Computed values

Within HSE06, SbB3O6 (R3) is found to have a cell volume per atom of 13.1 Å³ per atom.
BaIrSi (P4/nmm) was studied in r²SCAN, where its cell volume per atom equals 28.3 Å³ per atom.